Simulation summary

| compound | space group | system | method | remark | result |
|---|---|---|---|---|---|
| ordered CoPSe0.25S0.75 | No. 146 | - | PBEsol+U | - | static dielectric constant 21.4 |
| Y3Ru2Cd | No. 123 | - | r²SCAN | - | volume 21.8 Å³ per atom |
| CaRuZn2 | No. 123 | - | HSE12+SOC | - | density of states within about 0.2 eV of the Fermi level 0.302 states/eV per atom; mean Fermi velocity 3.984 10⁵ m/s |
| SnHfSiGeO7 | No. 1 | -2.4% [001] uniaxial strain | PBEsol | without LO-TO splitting | highest zone-center phonon 918 cm⁻¹ |